{"compound": "Ta2VFe", "space_group": "P4/mmm", "method": "GGA-PBEsol", "volume [Å³ per atom]": 14.5}
{"compound": "ZrGa2Al3", "space_group": "C2/c", "system": "(001) surface, 15.6 Å film", "method": "HSE", "calculated band gap [eV]": 0.00}
{"compound": "CoMg2In2", "space_group": "P4/mmm", "method": "GGA-PBEsol", "energy of formation [eV per atom]": 0.12}
{"compound": "AgSbS2", "space_group": "Pnma", "experiment": "AgSbS2 (phase not stated): formation enthalpy = -103 kJ/mol (298 K, EMF)", "method": "r2SCAN+SOC", "remark": "doubtful: it includes the strain energy of another functional's geometry", "energy of formation [eV per atom]": -0.26}
{"compound": "strontium orthosilicate", "space_group": "Fddd", "system": "(010) surface plane, film thickness 12.7 Å", "method": "DFT-LDA", "ionization potential [eV]": 5.15}
{"compound": "Cs2NiPo2", "space_group": "Immm", "system": "(010) surface plane, film thickness 4.2 Å", "method": "r2SCAN+rVV10", "remark": "doubtful", "work function [eV]": 3.40}
{"compound": "LaScB2O6", "space_group": "R-3", "system": "lanthanum-site strontium, 1 in every 4 substituted", "method": "HSE", "remark": "doubtful: it includes the strain energy of another functional's geometry", "substitution energy [eV]": 4.88}
{"compound": "TiCoAl", "space_group": "I4mm", "method": "GGA-PBEsol", "remark": "without LO-TO splitting", "top optical phonon [cm⁻¹]": 355}
{"compound": "Ti6N2O", "space_group": "P-31m", "method": "r²SCAN", "density of states within about 0.4 eV of the Fermi level [states/eV per atom]": 0.655}
{"compound": "molybdenum phosphide", "space_group": "P3m1", "system": "molybdenum-site niobium, 1 in every 18 substituted", "method": "r2SCAN+SOC", "density of states within about 0.4 eV of the Fermi level [states/eV per atom]": 0.406}
{"compound": "Zr4NiGa", "space_group": "P4/mcc", "system": "(101) surface plane, film thickness 6.1 Å", "method": "DFT-LDA", "work function [eV]": 3.88}
{"compound": "SrRuIrGa2", "space_group": "I-4m2", "system": "(100) surface plane, film thickness 8.5 Å", "method": "HSE03", "work function [eV]": 3.85}
{"compound": "Ga5Al3PAs7", "space_group": "P1", "method": "r2SCAN+rVV10", "calculated widest gap near the Fermi level [eV]": 1.640, "calculated gap between filled and empty levels [eV]": 1.640}
{"compound": "Pd2Cd3In3", "space_group": "Amm2", "method": "GGA-PBEsol", "remark": "doubtful: it relaxed to a cell whose proportions differ from the given one's by over 8%", "energy of formation [eV per atom]": -0.28}
{"compound": "NiAg2Cu2Ir2", "space_group": "Cm", "method": "HSE", "calculated band gap [eV]": 0.00}
{"compound": "Cu2HgSiSe2Te2", "space_group": "Fmm2", "system": "(110) surface plane, film thickness 5.9 Å", "method": "r²SCAN", "calculated band gap [eV]": 0.24}
{"compound": "LaHfGe3", "space_group": "P6_3/mmc", "system": "(11-20) surface plane, film thickness 9.6 Å", "method": "HSE", "remark": "doubtful: it includes the strain energy of another functional's geometry", "surface energy [J/m²]": 1.35}
{"compound": "Os4Ga", "space_group": "I4/m", "method": "HSE", "remark": "doubtful: it includes the strain energy of another functional's geometry", "energy of formation [eV per atom]": 0.24}
{"compound": "A15 Ta3Au", "space_group": "Pm-3n", "system": "gold-site magnesium, 1 in every 8 substituted", "method": "GGA-PBEsol", "substitution energy [eV]": 1.20}
{"compound": "rhodium(III) bromide", "system": "bromine-site sulfur in a sheet, 1 in every 24 substituted", "method": "GGA-PBEsol", "ionization potential [eV]": 5.90}
{"compound": "AgZnGaS3", "space_group": "Cm", "system": "(010) surface plane, film thickness 3.8 Å", "method": "GGA-PBEsol", "ionization potential [eV]": 5.80}
{"compound": "CaSn4Se6", "space_group": "Cmm2", "system": "(010) surface, 8.8 Å film", "method": "HSE", "calculated band gap [eV]": 0.00}
{"compound": "La3MnGaSe7", "space_group": "P6_3", "system": "selenium-site chlorine (site 2 of 3), 1 in every 28 substituted", "method": "PET-OMat-S (machine-learned potential)", "remark": "not the ground state", "substitution energy [eV]": -0.81}
{"compound": "ScNi2Sb", "space_group": "Fm-3m", "system": "(110) surface plane, film thickness 6.5 Å", "method": "r²SCAN", "work function [eV]": 3.96}
{"compound": "CuBiS2", "space_group": "R-3m", "system": "(11-20) surface, 10.4 Å film", "method": "HSE", "electron affinity [eV]": 4.01}
{"compound": "Nb2Zn3Ga", "space_group": "R-3m", "method": "MS1", "density of states within about 0.4 eV of the Fermi level [states/eV per atom]": 0.420}
{"compound": "ScPt7", "space_group": "Fm-3m", "system": "neutral Pt vacancy (next to 12 Pt), 32-atom cell, Sc-rich", "method": "r²SCAN", "defect formation energy [eV]": 1.00}
{"compound": "Sc3TiIr4", "space_group": "P4/mmm", "method": "GGA-PBEsol", "density of states within about 0.2 eV of the Fermi level [states/eV per atom]": 0.465}
{"compound": "ordered In0.6Ga0.4P0.8Sb0.2", "space_group": "Cm", "method": "HISS", "mean electron mass [electron masses]": 0.10}
{"compound": "Cu2HfSe3", "space_group": "C2/m", "system": "(110) surface plane, film thickness 11.2 Å", "method": "HSE", "surface energy [J/m²]": 0.47}
{"compound": "sodium gadolinium sulfide", "space_group": "R-3m", "system": "neutral sodium interstitial, pure-element reservoirs, 28-atom supercell", "method": "PET-OMat-S (machine-learned potential)", "defect formation energy [eV]": 0.65}
{"compound": "AgSn4", "space_group": "P4/nbm", "system": "(101) surface plane, film thickness 8.8 Å", "method": "SOGGA", "remark": "doubtful", "density of states within about 0.2 eV of the Fermi level [states/eV per atom]": 0.384}